DFT results

orthorhombic copper silver sulfide (AgCuS) [Cmcm], bromine-on-sulfur substitution (BrS), 1 of 8 replaced / LDA (remark: doubtful: it includes the strain energy of another functional's geometry) / energy of substitution 1.24 eV
Ta3Pt4, (110)-oriented film, ≈7 Å thick, Ta → Ti substitution at the outermost Ta sites / HSE06 / workfunction 4.66 eV
SrRhGe3 [I4mm] / HSE06 / calculated E_g 0.00 eV
tetragonal TaW4Mo5 [P4/mmm], (101) surface plane, slab thickness = 12.4 Å / HSE06 / calculated E_g 0.00 eV